1. Fe3Si (Fm-3m), spins ferromagnetic: DFT-PBEsol lattice constant a 5.557 Å, density 7.573 g/cm3, ⟨dNN⟩ 2.406 Å; vs expt.: Fe3Si (D0_3, Fm-3m): a = 5.644 Å, density = 7.25 g/cm³ (from lattice parameters)
2. Co₇Mn₆ (R3̄m): DFT-PBEsol (remark: doubtful: the run may have ended in a false, metastable or unconverged electronic or spin state) lattice constant a 4.554 Å, unit-cell edge length c 24.25 Å, density 8.486 g/cm3, ⟨dNN⟩ 2.310 Å, distance from cobalt to the closest atom in its first coordination shell 2.241 Å, first-shell Co bond distance (max.) 2.730 Å